Relaxed structures from a DFT study of interstitial Na at the perfect screw dislocation in ZnTe (F-43m)

They can include metastable forms and reference structures, such as a clean host or a free molecule. Learned potentials proposed many of the starting structures, and made any amorphous part.

The defect in the dipole's cell (NaTe288Zn288, charge -2, net moment 1 μB), relaxed in r2SCAN:
577
Lattice="22.9788 -21.1906 2.1604 22.2197 21.1906 -2.162 0 0 17.2967" pbc="T T T"
Zn 32.45 11.054 -0.997
Te 14.905 10.074 -0.87
Te 29.929 10.233 -0.787
Zn 17.411 10.942 -0.689
Te 17.414 13.579 -0.664
Zn 27.399 14.599 -0.653
Te 19.943 6.556 -0.577
Te 27.441 6.663 -0.615
Te 22.427 10.121 -0.603
Zn 24.918 11.034 -0.63
Te 24.911 13.686 -0.569
Zn 19.893 14.503 -0.554
Zn 22.434 7.472 -0.545
Zn 19.967 3.909 -0.398
Te 19.873 17.145 -0.396
Zn 22.34 18.071 -0.358
Te 22.249 20.712 -0.051
Zn 17.651 0.364 0.03
Zn 43.969 0.403 -0.02
Zn 25.034 0.456 -0.041
Te 15.205 -0.563 0.135
Te 6.106 3.16 0.35
Zn 30.284 -3.006 0.439
Zn 15.234 -3.178 0.554
Zn 38.714 3.817 0.598
Zn 8.555 4.109 0.639
Te 32.843 -7.474 0.825
Te 8.598 6.73 0.756
Zn 12.748 -6.669 0.979
Te 12.743 -4.035 0.976
Te 36.156 3.068 0.969
Te 11.125 10.152 1.004
Te 35.384 -4.027 1.137
Zn 35.639 0.444 1.14
Zn 11.134 7.506 1.113
Zn 33.705 7.527 1.076
Te 33.708 10.179 1.139
Zn 35.367 -6.66 1.159
Te 10.226 -7.481 1.269
Te 31.181 6.734 1.345
Zn 13.644 10.99 1.253
Te 13.687 2.943 1.4
Te 16.171 6.521 1.438
Zn 28.673 11.097 1.401
Zn 31.161 4.092 1.458
Te 18.673 10.062 1.484
Te 26.184 10.176 1.522
Te 28.675 13.746 1.48
Zn 16.147 14.489 1.473
Zn 7.665 -3.08 1.56
Zn 37.867 -3.14 1.556
Zn 16.178 3.861 1.621
Te 23.698 6.613 1.626
Zn 18.672 7.416 1.563
Zn 26.191 7.521 1.559
Zn 21.162 10.982 1.557
Te 21.16 13.629 1.6
Zn 23.643 14.546 1.61
Te 5.157 -3.938 1.68
Te 28.697 3.152 1.698
Te 21.246 3.042 1.797
Zn 23.729 3.965 1.796
Te 23.618 17.195 1.773
Te 7.418 -0.41 1.984
Zn 28.767 0.513 2.003
Te 26.301 -0.43 2.124
Zn 21.357 0.406 2.144
Zn 40.269 0.386 2.115
Zn 2.474 0.468 2.102
Te 37.845 -0.557 2.17
Te 18.9 -0.524 2.217
Zn 13.816 0.312 2.194
Zn 9.679 0.7 2.45
Te 21.613 -18.146 2.503
Zn 24.077 -17.21 2.473
Te 23.985 -3.991 2.485
Zn 18.972 -3.164 2.517
Zn 26.474 -3.063 2.504
Zn 4.834 4.044 2.527
Te 24.064 -14.564 2.647
Zn 19.01 -13.777 2.741
Zn 26.547 -13.64 2.697
Te 26.559 -10.996 2.743
Zn 21.519 -10.204 2.726
Te 21.523 -7.554 2.685
Zn 24.014 -6.636 2.656
Te 16.495 -4.071 2.707
Te 31.599 -3.888 2.708
Te 40.068 3 2.677
Te 19.028 -11.118 2.816
Te 29.067 -7.435 2.777
Zn 16.509 -6.71 2.83
Te 9.865 3.259 2.831
Te 16.517 -14.685 2.892
Zn 29.055 -10.078 2.865
Zn 31.585 -6.534 2.932
Zn 14.011 -10.208 3.058
Te 14.008 -7.562 3.107
Zn 11.504 -3.087 3.17
Zn 34.135 -3.051 3.228
Zn 34.929 4.013 3.187
Te 34.969 6.657 3.204
Te 34.233 -0.428 3.289
Te 12.397 6.581 3.333
Zn 32.448 11.067 3.343
Te 36.621 -7.561 3.364
Te 11.644 -0.493 3.43
Zn 12.442 3.931 3.449
Te 14.902 10.078 3.446
Zn 8.967 -6.573 3.478
Zn 29.93 7.589 3.534
Te 29.932 10.233 3.54
Te 8.976 -3.913 3.648
Te 32.418 3.23 3.559
Zn 14.915 7.432 3.558
Zn 17.408 10.946 3.623
Te 17.409 13.585 3.636
Te 39.109 -4.07 3.748
Te 19.944 6.556 3.746
Te 27.449 6.66 3.718
Te 22.428 10.122 3.721
Zn 24.919 11.034 3.694
Zn 27.402 14.596 3.672
Te 17.483 2.991 3.844
Zn 22.434 7.473 3.779
Te 24.914 13.685 3.755
Zn 19.891 14.503 3.762
Zn 41.577 -3.159 3.937
Zn 3.874 -3.075 3.884
Zn 19.967 3.91 3.924
Zn 27.483 4.005 3.886
Te 19.875 17.145 3.915
Te 24.993 3.095 3.975
Zn 22.342 18.071 3.959
Te 3.734 -0.43 4.221
Te 29.945 -0.444 4.179
Zn 6.164 0.543 4.204
Te 22.616 -0.478 4.325
Te 41.504 -0.52 4.267
Zn 43.952 0.408 4.303
Zn 25.084 0.452 4.278
Te 22.244 20.712 4.264
Zn 36.476 0.28 4.445
Zn 17.649 0.366 4.355
Te 15.205 -0.561 4.46
Te 25.352 -18.087 4.61
Zn 22.72 -3.117 4.625
Zn 32.259 0.749 4.599
Zn 20.319 -17.269 4.701
Te 20.238 -4.038 4.69
Te 27.741 -3.949 4.712
Te 6.104 3.158 4.675
Zn 22.788 -13.705 4.821
Te 25.281 -7.499 4.835
Zn 20.263 -6.682 4.845
Zn 30.245 -3.041 4.77
Te 20.305 -14.619 4.876
Te 27.815 -14.509 4.86
Te 22.792 -11.058 4.884
Zn 25.282 -10.142 4.896
Zn 27.777 -6.586 4.909
Zn 15.235 -3.176 4.878
Zn 38.722 3.861 4.913
Zn 17.774 -10.23 4.995
Te 17.774 -7.584 4.98
Zn 8.553 4.107 4.963
Zn 15.271 -13.754 5.096
Zn 30.302 -13.597 5.053
Te 30.317 -10.962 5.054
Te 8.596 6.727 5.08
Te 15.275 -11.097 5.187
Te 32.836 -7.477 5.152
Te 36.248 2.955 5.172
Zn 32.838 -10.121 5.28
Zn 12.75 -6.664 5.306
Te 12.745 -4.032 5.301
Te 11.121 10.147 5.33
Zn 11.131 7.503 5.438
Zn 33.716 7.534 5.41
Zn 35.354 -6.64 5.485
Te 35.356 -4.005 5.465
Te 33.715 10.184 5.471
Te 10.226 -7.471 5.6
Zn 13.64 10.985 5.572
Te 13.686 2.942 5.723
Te 31.19 6.757 5.679
Zn 28.674 11.092 5.729
Zn 31.232 4.122 5.761
Te 16.169 6.521 5.758
Te 18.669 10.065 5.799
Te 26.182 10.179 5.848
Te 28.675 13.744 5.807
Zn 16.145 14.453 5.788
Zn 37.853 -3.179 5.92
Zn 7.667 -3.082 5.884
Zn 16.177 3.861 5.942
Te 23.698 6.614 5.95
Zn 18.669 7.418 5.882
Zn 26.19 7.526 5.881
Zn 21.158 10.983 5.877
Te 21.157 13.63 5.918
Zn 23.641 14.546 5.931
Te 5.16 -3.94 6.003
Te 28.761 3.127 6.031
Te 21.245 3.043 6.119
Zn 23.729 3.964 6.115
Te 23.619 17.195 6.092
Te 7.421 -0.412 6.306
Zn 28.796 0.462 6.347
Zn 2.47 0.467 6.421
Te 37.798 -0.585 6.492
Te 18.905 -0.522 6.537
Te 26.313 -0.431 6.474
Zn 13.816 0.311 6.518
Zn 21.363 0.407 6.457
Zn 40.233 0.361 6.47
Te 21.607 -18.143 6.826
Zn 24.074 -17.213 6.798
Te 23.983 -3.991 6.812
Zn 18.975 -3.162 6.84
Zn 26.473 -3.063 6.836
Zn 9.68 0.699 6.774
Zn 32.649 0.752 6.887
Zn 4.829 4.04 6.852
Te 24.061 -14.567 6.971
Zn 26.543 -13.645 7.021
Te 21.524 -7.55 7.01
Zn 24.015 -6.634 6.983
Te 16.498 -4.07 7.031
Te 31.569 -3.914 7.031
Te 40.06 2.991 6.994
Zn 19.027 -13.763 7.066
Te 19.035 -11.108 7.14
Te 26.552 -11.002 7.067
Zn 21.524 -10.199 7.052
Te 29.054 -7.45 7.102
Te 16.537 -14.658 7.213
Zn 29.048 -10.089 7.191
Zn 16.512 -6.708 7.154
Te 9.864 3.258 7.155
Zn 31.566 -6.551 7.259
Zn 14.017 -10.204 7.385
Te 14.011 -7.559 7.433
Zn 11.504 -3.087 7.497
Zn 35.031 3.932 7.458
Te 35.007 6.6 7.497
Zn 34.117 -3.163 7.618
Te 36.613 -7.57 7.683
Te 12.395 6.578 7.658
Zn 32.45 11.059 7.673
Zn 8.966 -6.572 7.809
Te 11.644 -0.493 7.756
Zn 12.441 3.928 7.773
Te 14.901 10.071 7.767
Te 32.486 3.278 7.915
Zn 14.915 7.427 7.88
Zn 29.928 7.583 7.862
Te 29.931 10.229 7.871
Zn 17.409 10.935 7.946
Te 8.975 -3.912 7.976
Te 27.446 6.658 8.038
Te 22.422 10.124 8.043
Zn 24.913 11.036 8.018
Te 17.414 13.569 7.955
Zn 27.396 14.6 7.994
Te 39.131 -4.115 8.056
Te 19.939 6.559 8.068
Zn 22.43 7.475 8.099
Te 24.908 13.688 8.079
Zn 19.892 14.501 8.083
Zn 3.874 -3.075 8.205
Te 17.481 2.991 8.166
Zn 19.964 3.912 8.245
Zn 27.489 4.002 8.167
Te 19.882 17.142 8.235
Zn 41.585 -3.164 8.252
Te 24.994 3.097 8.293
Zn 22.346 18.069 8.28
Te 34.186 -0.704 8.366
Te 3.736 -0.429 8.539
Te 30.106 -0.373 8.529
Zn 6.165 0.542 8.524
Te 22.6 -0.48 8.648
Te 41.511 -0.534 8.587
Zn 43.95 0.406 8.621
Zn 25.06 0.454 8.594
Te 22.257 20.711 8.577
Zn 17.651 0.365 8.675
Te 15.206 -0.563 8.783
Zn 36.566 0.218 8.795
Te 25.346 -18.089 8.936
Zn 22.716 -3.12 8.949
Zn 20.311 -17.279 9.031
Te 20.234 -4.039 9.015
Te 27.757 -3.935 9.037
Te 6.103 3.156 8.999
Zn 22.787 -13.707 9.147
Zn 30.251 -2.973 9.081
Te 20.305 -14.625 9.202
Te 27.811 -14.513 9.185
Te 22.794 -11.058 9.209
Zn 25.284 -10.139 9.221
Te 25.286 -7.495 9.16
Zn 20.261 -6.683 9.17
Zn 27.783 -6.574 9.234
Zn 15.235 -3.178 9.203
Zn 38.741 3.844 9.247
Zn 17.776 -10.231 9.322
Te 17.773 -7.585 9.305
Zn 8.552 4.104 9.288
Zn 15.288 -13.752 9.419
Zn 30.298 -13.603 9.379
Te 30.312 -10.97 9.379
Te 8.594 6.724 9.406
Te 15.279 -11.098 9.513
Te 32.836 -7.49 9.477
Te 36.277 2.903 9.503
Zn 32.831 -10.128 9.607
Zn 12.75 -6.668 9.632
Te 12.745 -4.035 9.627
Zn 33.742 7.475 9.711
Te 11.122 10.14 9.655
Zn 35.371 -6.698 9.846
Te 35.389 -4.095 9.848
Zn 11.129 7.497 9.764
Te 33.719 10.14 9.787
Te 10.226 -7.478 9.928
Zn 13.648 10.952 9.909
Te 13.685 2.941 10.047
Te 31.196 6.732 10.004
Zn 28.665 11.101 10.047
Zn 31.201 4.104 10.123
Te 16.168 6.52 10.083
Te 18.666 10.066 10.129
Te 28.67 13.749 10.129
Zn 16.166 14.429 10.119
Zn 37.886 -3.176 10.196
Zn 7.663 -3.08 10.21
Na 32.38 0.84 10.21
Zn 18.667 7.419 10.208
Zn 26.185 7.522 10.201
Te 26.178 10.177 10.17
Zn 21.155 10.985 10.202
Te 21.153 13.632 10.246
Te 5.154 -3.938 10.328
Te 28.725 3.136 10.349
Zn 16.176 3.86 10.266
Te 23.692 6.615 10.271
Zn 23.636 14.549 10.257
Te 21.241 3.044 10.44
Zn 23.724 3.966 10.43
Te 23.613 17.198 10.421
Te 7.416 -0.411 10.632
Zn 28.746 0.469 10.584
Zn 2.478 0.469 10.74
Te 26.29 -0.441 10.787
Zn 13.815 0.311 10.841
Zn 40.179 0.276 10.787
Zn 21.355 0.407 10.783
Te 37.795 -0.68 10.864
Te 18.899 -0.525 10.862
Zn 24.065 -17.215 11.125
Te 23.979 -3.995 11.137
Zn 9.677 0.697 11.099
Te 21.598 -18.148 11.157
Zn 18.971 -3.165 11.165
Zn 26.47 -3.077 11.154
Zn 4.83 4.043 11.175
Te 24.06 -14.568 11.297
Zn 26.542 -13.643 11.346
Te 21.522 -7.554 11.335
Zn 24.012 -6.639 11.307
Te 31.597 -3.88 11.348
Te 40.044 2.942 11.332
Zn 19.025 -13.771 11.394
Te 26.555 -10.999 11.392
Zn 21.522 -10.203 11.377
Te 29.065 -7.438 11.425
Te 16.494 -4.075 11.356
Te 16.538 -14.673 11.541
Te 19.033 -11.115 11.466
Zn 29.052 -10.079 11.514
Zn 16.508 -6.714 11.48
Te 9.864 3.257 11.479
Zn 31.582 -6.524 11.573
Zn 14.012 -10.218 11.71
Te 14.007 -7.571 11.758
Zn 11.502 -3.087 11.82
Zn 34.989 3.83 11.79
Te 34.987 6.526 11.822
Te 36.638 -7.613 12.028
Zn 34.14 -3.069 11.955
Te 12.397 6.576 11.984
Zn 32.452 11.051 11.98
Zn 8.963 -6.57 12.131
Te 11.643 -0.494 12.079
Zn 12.442 3.926 12.099
Te 14.908 10.06 12.106
Te 34.289 -0.471 12.247
Zn 14.918 7.419 12.212
Zn 29.916 7.597 12.17
Te 29.927 10.238 12.184
Te 8.973 -3.911 12.3
Te 32.429 3.166 12.275
Zn 17.412 10.936 12.282
Zn 24.912 11.037 12.34
Te 17.416 13.57 12.305
Zn 27.394 14.601 12.32
Te 39.162 -4.149 12.355
Te 19.938 6.559 12.393
Te 27.441 6.656 12.359
Zn 22.428 7.475 12.424
Te 22.421 10.125 12.368
Te 24.906 13.689 12.403
Zn 19.892 14.501 12.417
Zn 3.869 -3.074 12.532
Te 17.48 2.991 12.49
Zn 27.467 4 12.507
Zn 41.595 -3.176 12.583
Te 24.979 3.096 12.614
Zn 19.962 3.912 12.568
Te 19.876 17.141 12.577
Zn 22.34 18.07 12.612
Te 41.552 -0.54 12.889
Te 3.732 -0.428 12.866
Te 29.913 -0.442 12.875
Zn 43.978 0.405 12.937
Zn 6.162 0.544 12.851
Zn 25.057 0.456 12.92
Te 22.253 20.712 12.913
Te 22.597 -0.483 12.971
Zn 17.646 0.365 12.999
Te 15.203 -0.564 13.107
Te 25.348 -18.087 13.259
Te 20.231 -4.044 13.34
Zn 22.713 -3.123 13.275
Te 6.105 3.159 13.322
Zn 20.285 -17.299 13.366
Te 27.745 -3.951 13.364
Zn 30.255 -3.048 13.417
Te 20.297 -14.64 13.53
Te 27.813 -14.509 13.51
Zn 22.779 -13.716 13.473
Te 22.79 -11.066 13.534
Zn 25.28 -10.147 13.545
Te 25.281 -7.503 13.485
Zn 20.256 -6.69 13.495
Zn 15.233 -3.179 13.526
Zn 32.265 0.589 13.483
Zn 17.765 -10.246 13.646
Te 17.767 -7.596 13.63
Zn 27.778 -6.59 13.557
Zn 38.738 3.812 13.574
Zn 8.554 4.108 13.611
Zn 15.266 -13.788 13.742
Zn 30.299 -13.598 13.702
Te 30.315 -10.963 13.702
Te 8.597 6.728 13.728
Te 15.267 -11.126 13.837
Te 32.841 -7.48 13.794
Zn 32.836 -10.122 13.926
Te 12.742 -4.037 13.949
Zn 12.748 -6.67 13.953
Te 36.21 2.992 13.955
Zn 33.729 7.485 14.014
Te 11.125 10.148 13.976
Zn 35.371 -6.686 14.143
Te 35.417 -4.07 14.119
Zn 11.132 7.503 14.086
Te 33.715 10.148 14.099
Te 10.225 -7.484 14.244
Zn 35.856 0.324 14.161
Zn 13.647 10.973 14.23
Te 31.181 6.76 14.307
Te 13.687 2.941 14.373
Zn 31.149 4.143 14.417
Te 16.171 6.518 14.414
Zn 28.668 11.097 14.372
Zn 37.926 -3.191 14.468
Zn 7.661 -3.079 14.534
Zn 18.671 7.417 14.537
Zn 26.184 7.526 14.524
Te 18.67 10.064 14.461
Te 26.179 10.179 14.492
Zn 21.159 10.983 14.531
Te 28.672 13.747 14.452
Zn 16.163 14.461 14.461
Zn 16.179 3.858 14.594
Te 23.693 6.615 14.595
Te 21.156 13.63 14.576
Zn 23.639 14.548 14.584
Te 5.153 -3.937 14.653
Te 28.709 3.118 14.675
Te 23.614 17.197 14.749
Te 21.236 3.042 14.763
Zn 23.717 3.966 14.758
Te 7.417 -0.409 14.957
Zn 28.715 0.453 15.029
Te 26.259 -0.445 15.124
Zn 40.258 0.322 15.065
Zn 21.351 0.405 15.105
Zn 2.475 0.468 15.071
Te 37.936 -0.734 15.221
Te 18.895 -0.526 15.185
Zn 13.816 0.311 15.167
Zn 24.068 -17.212 15.449
Zn 9.678 0.699 15.423
Te 21.604 -18.149 15.481
Te 23.978 -3.999 15.462
Zn 18.969 -3.166 15.489
Zn 26.468 -3.076 15.484
Zn 4.833 4.045 15.499
Te 24.061 -14.566 15.622
Zn 24.01 -6.643 15.631
Zn 19.011 -13.782 15.715
Zn 26.544 -13.64 15.671
Te 26.558 -10.995 15.717
Zn 21.517 -10.208 15.7
Te 21.52 -7.559 15.659
Te 29.071 -7.433 15.749
Te 16.493 -4.076 15.679
Te 31.617 -3.881 15.676
Te 40.053 2.953 15.661
Te 19.027 -11.123 15.79
Zn 29.055 -10.076 15.839
Zn 16.506 -6.715 15.802
Te 9.866 3.259 15.803
Te 16.522 -14.693 15.868
Zn 31.591 -6.531 15.899
Zn 14.01 -10.218 16.028
Zn 32.151 0.75 16.036
Te 14.006 -7.571 16.079
Zn 11.502 -3.088 16.143
Zn 34.969 3.994 16.121
Zn 34.172 -3.093 16.206
Te 34.972 6.642 16.168
Te 36.634 -7.585 16.342
Te 12.398 6.581 16.307
Te 11.643 -0.494 16.403
Te 34.406 -0.467 16.351
Zn 12.443 3.93 16.422
Zn 8.964 -6.574 16.45
Te 32.423 3.303 16.535
Zn 14.917 7.429 16.535
Zn 29.924 7.589 16.506
Te 8.973 -3.913 16.621
Te 39.129 -4.113 16.722
Te 17.483 2.99 16.818
Zn 27.455 4.011 16.82
Zn 41.576 -3.169 16.917
Zn 3.869 -3.073 16.858
Te 24.972 3.096 16.938
Te 41.534 -0.527 17.233
Te 3.732 -0.428 17.195
Te 30.059 -0.38 17.195
Zn 6.162 0.544 17.177
Te 22.582 -0.485 17.298
Te 25.352 -18.087 17.581
Zn 22.711 -3.123 17.598
Zn 20.296 -17.288 17.686
Te 20.23 -4.043 17.663
Te 27.772 -3.924 17.684
Te 27.816 -14.508 17.833
Zn 22.781 -13.709 17.796
Te 25.292 -7.491 17.808
Zn 20.258 -6.687 17.818
Te 20.298 -14.633 17.852
Te 22.793 -11.059 17.857
Zn 25.285 -10.137 17.869
Zn 27.791 -6.569 17.88
Zn 30.302 -13.595 18.025
Te 30.319 -10.96 18.026
Zn 17.77 -10.236 17.968
Te 17.769 -7.589 17.953
Zn 15.275 -13.76 18.066
Te 15.272 -11.105 18.16
Zn 32.84 -10.119 18.25
